DFT results

- Si(100) 2×1 with both atoms of every dimer bearing one F, etch step (*Si)2(*SiF)SiF + Br(g) → (*Si)2SiBrF + *SiF• (Br• breaking the Si-Si dimer bond), periodic surface cell, 1.18 nm² in area: r2SCAN+rVV10 (remark: without the halogen atom's spin-orbit coupling) zero-point correction to the reaction energy (from the separated reactants to the product) 0.01 eV
- otherwise H-covered Ge(001)-2×1, reaction InCl3(g) → InCl2* + Cl* (dissociative adsorption) at the two atoms of one dimer (bare Ge and bare Ge), 2.56 nm² cell: r2SCAN+rVV10 zero-point correction to the reaction energy (from the separated reactants to the product) 0.03 eV
- OH-terminated α-cristobalite SiO2(101) with 4.9 OH nm⁻² as single silanols, reaction O-H* + Sn(iPr)(NMe2)3 → O-Sn(iPr)(NMe2)2* + HNMe2 (first ligand exchange), simulation box cross-sectional area: 1.63 nm2: r2SCAN+rVV10 (remark: other bonds change too) zero-point correction to the reaction energy (from the separated reactants to the separated products) 0.05 eV